First-principles data

| compound | functional | remark | adsorption energy from the free atom (negative if bound) [eV] |
|---|---|---|---|
| Al/Cu(110) (single adatom, 1.5% biaxial compression) | r2SCAN+rVV10 | this method missed its lab check on metal adatoms | -4.096 |
| isolated titanium adatom on the (111) surface of aluminum subjected to 3% tensile biaxial strain | RPBE | the same calculation in r2SCAN+rVV10 missed its lab check on metal adatoms | -3.066 |